Computed values

With PET-OMAD-S (machine-learned potential), we obtain for AlGaTeSSe (Pc) (2 + 2 superlattice) a Voigt–Reuss–Hill shear modulus of 14.80 GPa, a polycrystalline Young's modulus (Hill) of 36.81 GPa, a ν (Hill average) of 0.244, an aggregate compressional wave velocity VP of 3.323 km s⁻¹, a S-wave velocity of the polycrystalline material of 1.934 km s⁻¹ and a θD from elastic constants of 210.0 K.
With SevenNet-l3i5 (machine-learned potential), we obtain for SrRhNiSb2 (No. 129) a Voigt–Reuss–Hill shear modulus of 23.79 GPa, a polycrystalline Young's modulus (Hill) of 65.33 GPa, an elastic stiffness coefficient c11 of 119.6 GPa, an elastic stiffness coefficient c12 of 57.86 GPa, an elastic stiffness coefficient c13 of 74.88 GPa and an elastic stiffness coefficient c33 of 118.2 GPa.